DFT results

With HSE06@PBE, we obtain for Ga2AlSbAs2 [Cm] (+2% biaxial strain in the (001) plane, other dimensions held) a theoretical electronic band gap of 1.00 eV.

With r2SCAN, we obtain for MnPtSb [No. 216] (remark: without LO-TO splitting) a highest-frequency Γ mode without LO–TO splitting of 184 cm^-1.